With PBE+D3(BJ), we obtain for NbMoS3Se (P3m1) (at 1.5 GPa) a V/N of 18 Å³ per atom.